compound & space group & system & functional & remark & result \\
\hline
amorphous Ga-Zn-O with Ga:Zn = 5:1 & - & O atom (bonded to 3 Ga; to 2 Ga without the defect; 2.85 Å from the defect) at interstitial H (charge -1; as a hydroxyl; nearest metals Ga at 2.4 Å, Ga at 2.6 Å, Ga at 2.7 Å, Zn at 3.0 Å and Ga at 3.2 Å) & LAK on r2SCAN geometries & such values missed their lab check; a learned potential made the glass; metals trap two of the electrons & ¹⁷O quadrupolar coupling constant C_Q 5.03 MHz \\
Mn-doped InGaZnO$_4$ (R3m, 11.1% of Zn sites substituted, 1.4×10²¹ cm⁻³) & - & crystalline, separate Ga and Zn layers, periodic dopants (q = 0), undoped r2SCAN cell, w/o SOC & TASK on r2SCAN geometries & not checked against measurements & host-core-aligned shift of the conduction band minimum (CBM) with doping 0.035 eV; Bloch spectral weight of the CB edge 99 %; fraction of the conduction band edge state on manganese 0.8 %; exchange splitting of the conduction band minimum (minority minus majority spin) 0.055 eV \\
tetragonal P42/nmc HfO$_2$ with Cr substituting 12.5% of the cation sites and charge-compensating vacancies on 3.12% of the O sites & - & unstressed, disorder represented by a single Hf$_{28}$Cr$_4$O$_{62}$ quasirandom cell & r2SCAN+rVV10 & the tetragonal cell is distorted, and is tetragonal only on average & effective coordination number of Cr 5.1 \\
a shorted capacitor of tetragonal (P4mm) KNbO3 (001) between SrO-ended SrMoO3(001) electrodes & - & 17 cation planes thick, ending in NbO2, cubic perovskite SrMoO3 strained to fit the film, started as one domain, polarity named as it started, planes counted from the interface that the polarization points away from & r2SCAN+rVV10 & not checked against measurements; the film split into two opposed domains, so its polarization and field are only means & average atoms-in-molecules (AIM) charge per cation in cation layer 7 2.84 e; average atoms-in-molecules (AIM) charge per cation in cation layer 8 0.83 e; average atoms-in-molecules (AIM) charge per cation in cation layer 9 2.82 e; average atoms-in-molecules (AIM) charge per cation in cation layer 10 0.83 e; average atoms-in-molecules (AIM) charge per cation in cation layer 11 2.81 e; average atoms-in-molecules (AIM) charge per cation in cation layer 12 0.83 e \\
Al$_3$Sc & #221 & Si substituting for Sc at the (111) coherent twin boundary, mirror twin & PBEsol on rescaled r2SCAN geometries (VASP) & not checked against measurements; the reference site may not be converged & E$_{seg}$ at the site nearest the fault plane, negative for binding -0.152 eV \\
a single Rh adatom on bare α-quartz SiO2(0001), closed by siloxane bridges & - & - & rev-vdW-DF2 & the same calculation in r2SCAN+rVV10 missed its lab check on metal adatoms; the adatom is metastable, as it's lower once it enters or rearranges the surface; functionals disagree on its spin & E$_{ads}$ (vs. isolated atom, negative = bound) -0.491 eV \\
Ti & #194 & suspended 1.02 nm diameter [10-10]-oriented nanowire, 24 atoms per unit cell & r²SCAN & magnetic here, unlike the bulk, perhaps spuriously; a lower magnetic state may have been missed & largest local magnetic moment on any atom 1.26 μB; lowest site magnetic moment (largest moment taken as positive) -1.26 μB; summed site magnetic moments Σm_i per 24-atom cell 0.01 μB \\
Ge(111), with one Br on each top Ge atom & - & etch step (*Ge)2GeBr2 + HCl(g) → (*Ge)GeBr2Cl + *GeH (HCl breaking the Ge-Ge back bond; once the site has reacted with 1 Br2), 1.25 nm² cell & rev-vdW-DF2//r2SCAN+rVV10 & r2SCAN+rVV10 missed its lab check on barriers; a barrierless path may exist; a higher saddle may lie on the way; an adsorbed atom starts beneath the surface; includes the strain of a crowded layer; other bonds change too; the path was followed in a higher electronic state; the saddle covers only a later part of the step; the saddle covers only part of the step & activation barrier in the reverse direction 0.61 eV \\
the gas-phase protolysis NiCl2 + H2O2 → Ni(OOH)Cl + HCl & - & - & collision-limit rate theory on ωB97M-V//ωB97X-D3(BJ) & this method missed its lab check on rates; no saddle was found, and the real rate may be far lower & log10 per-collision reaction probability (upper bound, 100 °C, high-pressure limit) -5.5; log10 per-collision reaction probability (upper bound, 200 °C, high-pressure limit) -4.2; log10 per-collision reaction probability (upper bound, 300 °C, high-pressure limit) -3.4; log10 per-collision reaction probability (upper bound, 400 °C, high-pressure limit) -2.8 \\
tetragonal O$_3$SrTi & - & osmium on the titanium site, overall spin moment 0 μB when the defect charge is +4, 1 μB when it is +3 & HSE & depends on the cell's size; may include a distortion of the host itself; from an extrapolated curve; such barriers missed their lab check, and real ones can be far lower & classical electron capture barrier at charge +4 from the configuration coordinate diagram 1.05 eV; Marcus barrier height for electron trapping at the defect with charge +4 1.07 eV; nonradiative hole capture barrier in the Marcus approximation, charge state +3 before capture 0.00 eV \\
the reactant complex of the gas-phase silylation WH2Cp2 + Si2Cl6 → WH(SiCl3)Cp2 + SiHCl3 & - & singlet & r2SCAN-D4//ωB97X-D3(BJ) & not checked against measurements & 298 K enthalpy referenced to the isolated reactants -13.6 kJ mol⁻¹ \\
clean TiN(100) surface & - & surface N atom (bonded to 5 Ti, and to Si of the adsorbate; 0.2 Å above the adsorbate-free surface's top heavy atom) beside the adsorbed product of the step Si2H6 → SiH3* + SiH3*, adsorbed at a surface density of 0.86 × 10¹⁴ per cm² & r2SCAN+rVV10 & the product may have lower forms & min. N-Ti bond distance 2.23 Å; distance from N to its farthest bonded Ti neighbor 2.27 Å; nitrogen–silicon bond distance to the adsorbate 1.72 Å \\
Zn2SnO4 (P4122) with In on 6.25% of the Zn sites (1.5×10²¹ cm⁻³) & - & periodic array of neutral dopants, site beside 6 O, at the undoped r2SCAN lattice, site symmetry 2, no spin-orbit coupling & LAK on r2SCAN geometries & not checked against measurements; another form is close in energy, and other methods may prefer it & band velocity renormalization v/v$_{undoped}$ at the Fermi surface (corrected for Brillouin-zone folding) 1; band-unfolding weight on the Fermi surface 99 %; relative In weight in the band's Fermi-surface states 3.4 %; replaced-atom character of the undoped band at the Fermi surface 1.1 % \\
hydroxylated m-HfO$_2$(-111) with 2.3 terminal and 2.3 bridging OH groups per nm² & - & band of the antisymmetric N-C stretch of CH3 bonded to N (one mode per cell) at the reacting site after the step O-H* + SiMe2(NMe2)2 → O-SiMe2(NMe2)* + HNMe2, cell area 1.3 nm² & rev-vdW-DF2 & not checked against measurements; the product may have lower forms & surface-normal component of the infrared intensity per cell 0.3 km/mol \\
pristine Ru(0001) & - & band of the antisymmetric W-C stretch of C bonded to O and W (one mode per cell) at the reacting site before the step W(CO)5* → W(CO)4* + CO* (earlier: W(CO)6 dissociates at its bond to CO), cell area 1.0 nm² & GGA-PBEsol & - & bond length averaged over the stretching bonds 2.024 Å \\
amorphous indium gallium zinc oxide with an atomic ratio of In:Ga:Zn = 1:4:1 & - & O atom (bonded to 1 In and 2 Ga; 3.93 Å from the defect) at interstitial H (charge -1; as a hydroxyl; nearest metals Ga at 2.5 Å, Ga at 2.6 Å, In at 2.8 Å, Ga at 2.8 Å and Ga at 3.6 Å) & HSE06 on r2SCAN geometries & such values missed their lab check; a learned potential made the glass; metals trap two of the electrons, and in HSE06 such forms are almost never as stable as charge +1 & ¹⁷O quadrupolar coupling constant C_Q 3.60 MHz \\
NiSi$_2$ & #225 & tantalum on the silicon site & optB86b-vdW on r2SCAN geometries & not checked against measurements & solution energy of Ta relative to bulk Ta and bulk Si 0.75 eV \\
reaction Si2H6* → 2 SiH3* on Si-terminated IrSi(011) (axes b < a < c) precovered with 4.4 PF3 per nm² & - & surface cell area 1.57 nm² & optB88-vdW//rev-vdW-DF2 & the same calculation in rev-vdW-DF2 missed its lab check on clean surfaces' barriers; an adsorbed state may be short-lived; only an estimate, as no saddle converged; further bonds break past the saddle & E$_a$,rev (from separately adsorbed products) 2.04 eV \\
reaction Si2Cl6* → 2 SiCl3* on Ni-terminated δ-Ni2Si(100) (axes b < a < c) precovered with 3.8 CO per nm² & - & surface cell area 1.05 nm² & harmonic transition-state theory on optB88-vdW//rev-vdW-DF2 & the same calculation in rev-vdW-DF2 missed its lab check on clean surfaces' barriers; the layer rearranges into a higher form than its reference, and a lower one may exist; DFT didn't follow the whole path; may be too fast, as any rise to the separated fragments isn't counted & log10 of the forward rate constant in s⁻¹ at 200 °C -0.7; log10 of the forward rate constant in s⁻¹ at 300 °C 1.6; log10 of the forward rate constant in s⁻¹ at 400 °C 3.2; decadic logarithm of the reactive sticking coefficient at 300 °C in the absence of blocking by the layer -8.1 \\
Mn substituting for Cu at the Σ5 (310)[001] symmetric tilt grain boundary in θ-CuAl2 & - & with 2.2 solute atoms per square nanometre & LDA + Landauer transport & the same calculation in r2SCAN missed its lab check on pure metals' clean boundaries; may include another fault beside the boundary; the solute hardly binds there; the solute's site lies off the boundary plane; the functionals differ widely on the added resistance; what a magnetic solute adds depends strongly on the functional; the functionals differ on the solute's moment; may not be converged & RA_doped − RA_clean 0.394 fΩ m²; RA product 0.825 fΩ m²; R̄ 44.4 %; ballistic Landauer conductance per unit area 0.5375 ×10¹⁵ S/m² \\
amorphous Ga-Zn-O with Ga:Zn = 1:5 & - & O atom (bonded to 1 Ga and 2 Zn; to 1 Ga and 3 Zn without the defect; 2.64 Å from the defect) at an O vacancy (charge +2; the missing O was bonded to 1 Ga and 3 Zn; nearest metals Ga at 2.0 Å, Zn at 2.1 Å, Zn at 2.6 Å, Zn at 2.7 Å and Ga at 3.2 Å) & LAK on r2SCAN geometries & such values missed their lab check; a learned potential made the glass & ¹⁷O quadrupolar coupling constant C_Q 4.98 MHz \\
Al$_3$Ti & #139 & suspended 0.86 nm diameter [110]-oriented nanowire, tI8 D0₂₂ lattice, 20 atoms per period along the axis, as Al$_{15}$Ti$_5$ & r²SCAN & magnetic here, unlike the bulk, perhaps spuriously; a lower magnetic state may have been missed & DOS at E$_F$ 0.366 states/(eV atom) \\
orthorhombic (Pca2_1) Hf$_{0.5}$Zr$_{0.5}$O$_2$(001) ferroelectric capacitor with Mo(110) electrodes at zero bias & - & 8 cation planes thick, ordered alloy, bcc Mo strained to fit the film, abrupt single-domain model, polarization counted from cubic fluorite, with Hf in place of all the outermost cations at its top interface, polarized toward the top interface & r2SCAN+rVV10 & the same calculation in HSE06 missed its lab check & electron SBH at the interface on the tail side of the polarization vector 1.55 eV; electron Schottky barrier height with polarization pointing toward the interface 1.50 eV; E$_F$ − E$_V$ at the interface that the polarisation points away from 3.05 eV; Schottky barrier for holes Φ$_{Bp}$ (P toward the contact) 3.10 eV \\
amorphous In-Zn-O with In:Zn = 2:1 & - & O atom (bonded to 1 In and 3 Zn; 3.79 Å from the defect) at two interstitial H from a split H2 (charge 0; as one H on metal and a hydroxyl; the metals nearest to either H are Zn at 1.8 Å, In at 2.0 Å, Zn at 2.5 Å, In at 2.6 Å and In at 2.6 Å) & r²SCAN & such values missed their lab check; a learned potential made the glass & ¹⁷O quadrupolar coupling constant C_Q -2.41 MHz; asymmetry parameter η of the electric field gradient tensor 0.57 \\
bare Rh(111) surface & - & C atom (bonded to 2 H, N and C; one of 2 alike) of intact adsorbed HNEt2, adsorbed at a surface density of 1.01 × 10¹⁴ per cm² & r2SCAN+rVV10 & - & min. C-H bond distance 1.09 Å; distance from C to its farthest bonded H neighbor 1.10 Å; carbon–nitrogen bond length 1.48 Å; d_C-C 1.52 Å; height h above the top non-H atom of the adsorbate-free slab 2.9 Å \\
B$_2$Hf & #191 & beryllium diffusion by exchange with a vacancy, substituting for Hf, as a complex with a vacant Hf site & RPBE on r2SCAN geometries & the same calculation in r2SCAN missed its lab check; may not be converged with the cell's size & E$_a$ for diffusion at constant c$_v$ 4.45 eV \\
a shorted capacitor of polar (Pca21) HfO2 (001) between Rh(111) electrodes & - & 8 cation planes thick, fcc Rh strained to fit the film, abrupt single-domain model, polarization counted from cubic fluorite & PBEsol on r2SCAN+rVV10 geometries & the same calculation in r2SCAN+rVV10 missed its lab check; the electrode is strained by up to 5.8%; includes any change in the interface's bonding & change in the interfacial barrier E$_C$ − E$_F$ on ferroelectric switching (P away from minus toward the electrode) -0.67 eV \\
aqueous-phase scission of the germanium–silicon bond in GeH$_2$(SiH$_3$)-SiH$_3$ (a molecular model for SiGe) by HF & - & no additional explicit H2O molecules, 1 mol/L etchant, direct route without an adduct & ωB97M-V/C-PCM//B3LYP-D4 & this method missed its lab check & Gibbs free energy of the reactant complex relative to the separated reactants at 25 °C 27.9 kJ mol⁻¹; ΔG‡ relative to separated reactants (Ge-F forming, Ge-Si breaking, H transfer, 25 °C) 205.4 kJ mol⁻¹; relative Gibbs energy of the post-reaction complex (25 °C, separated reactants as zero) -6.3 kJ mol⁻¹ \\
LaF$_3$(0001) & - & ligand transfer F* + Zn(C2H5)2 → C2H5* + ZnF(C2H5), which hands C2H5 to a top La atom (originally bonded to 9 F), 1.33 nm² surface cell & r2SCAN+rVV10 & - & transition-state Bader charge of the reacting La atom 2.28 e; transition-state Bader charge of the reacting F atom -0.78 e; transition-state Bader charge of the reacting Zn atom 0.99 e; transition-state Bader charge of the reacting C atom -0.34 e \\
CZr & #225 & Sn solute, chemical potentials bounded by the elemental phases or spontaneous vacancy formation, competing compounds not considered & RPBE on r2SCAN geometries & the same calculation in r2SCAN missed its lab check & activation energy for C-vacancy-mediated diffusion at equilibrium under Zr-rich conditions, referenced to the most stable site 2.73 eV; equilibrium activation energy for diffusion by the C vacancy mechanism, relative to its most stable site (C-rich limit) 5.36 eV \\
face-centered cubic Au & - & indium–vacancy pair moving on the gold sublattice, path: the lowest for long-range travel & RPBE & a rival form or path lies close; the same calculation in PBEsol missed its lab check & lowest principal component of the activation elastic dipole tensor, transition state minus the orientation average of the ground state (positive if the crystal expands) 1.1 eV; intermediate principal value of the saddle-point elastic dipole tensor relative to the orientation-averaged ground state (positive = expansive) 1.3 eV; highest principal value of the activation elastic dipole tensor (saddle point minus orientation-averaged ground state, positive for expansion) 5.1 eV \\
SiO$_2$/4H-SiC stack with (0001) and (000-1) interfaces & - & C atom (bonded to 1 H at 1.10 Å and 3 Si at 1.86 to 1.87 Å; bonded to the added H; 1.0 Å into the 4H-SiC from the interface at the Si face (0001) of 4H-SiC) at a Si vacancy with added 2 H (charge 0; 3.0 Å into the 4H-SiC from the interface at the Si face (0001) of 4H-SiC) in a stack & PBEsol ΔSCF on HSE06 geometries & atoms' shifts narrowly missed their lab check; one small model of the interface & C 1s core-level shift relative to the mean binding energy inside defect-free 4H-SiC 0.22 eV; ΔE$_{init}$(C 1s) relative to the mean binding energy inside defect-free 4H-SiC -0.20 eV; screening contribution to the C 1s binding-energy shift, referenced to the average peak position inside the 4H-SiC without the defect 0.42 eV \\